Computed values

According to harmonic transition-state theory on r²SCAN+rVV10//rev-vdW-DF2, H2* dissociation to 2 H* on TaSi2(10-12) (Si-terminated, 11.8 Si/nm² precoverage) (1.53 nm² cell) (remark: the same calculation in rev-vdW-DF2 missed its lab check on clean surfaces' barriers) has a log10 k_fwd (s⁻¹) at 200 °C of 5.6, a log10 k_fwd (s⁻¹) at 300 °C of 6.4, a log10 k_fwd (s⁻¹) at 400 °C of 6.9, a log10 of the reverse rate coefficient in s⁻¹ per surface site at 300 °C, for unit coverages of the reacting species of -2.2 and a log₁₀ of the surface reaction probability per collision from the gas phase at 300 °C of -5.6.